Computed values

When polar orthorhombic (Pca21) ZrO₂ with Sc on 6.25% of the cation sites and compensating vacancies on 1.56% of the O sites ((111) film at +1% biaxial strain, one quasi-random Zr30Sc2O63 cell, single domain, axis 1 the long one and 3 along the polarization as counted from fluorite) is calculated with PBEsol (remark: not checked against measurements), the elastic modulus C11 is 325 GPa, the elastic modulus C22 is 361 GPa, the elastic modulus C33 is 364 GPa, the elastic modulus C23 is 121 GPa, the elastic modulus C13 is 99 GPa and the elastic modulus C12 is 128 GPa. We ran LDA on polar orthorhombic (Pca21) ZrO2 with N on 3.12% of the anion sites and F on 3.12% of the anion sites (stress-free, Zr32O60N2F2 cell, single domain, axis 1 the long one and 3 along the polarization as counted from fluorite) (remark: not checked against measurements) and found that its elastic modulus C11 is 403 GPa, its elastic modulus C22 is 393 GPa, its elastic modulus C33 is 386 GPa, its elastic modulus C23 is 138 GPa, its elastic modulus C13 is 129 GPa and its elastic modulus C12 is 165 GPa. When wurtzite-type ZnO substituted with lithium on 8.33% of the cation sites and compensating oxygen vacancies on 4.17% of the oxygen sites (stress-free, one quasi-random Zn44Li4O46 cell, single domain) is calculated with HSE06 (remark: not checked against measurements), the elastic modulus C11 is 179 GPa, the elastic modulus C12 is 100 GPa, the elastic modulus C13 is 87 GPa, the elastic modulus C33 is 188 GPa and the elastic modulus C44 is 37 GPa. We ran PBEsol on polar orthorhombic (Pca21) Hf₀.₅Zr₀.₅O₂ with Nb on 6.25% of the cation sites and N on 3.12% of the anion sites (stress-free, one quasi-random Hf15Zr15Nb2O62N2 cell, single domain, axis 1 the long one and 3 along the polarization as counted from fluorite) (remark: not checked against measurements) and found that its elastic modulus C11 is 369 GPa, its elastic modulus C22 is 386 GPa, its elastic modulus C33 is 382 GPa, its elastic modulus C23 is 129 GPa, its elastic modulus C13 is 112 GPa and its elastic modulus C12 is 142 GPa.